First-principles data

optB88-vdW gives Al₃Hf₆CN₂ (space group C2/m) (remark: doubtful: it includes the strain energy of another functional's geometry) a mixing energy relative to Hf₂AlN and Hf₂AlC in the R3̄m structure of -22.64 meV atom⁻¹.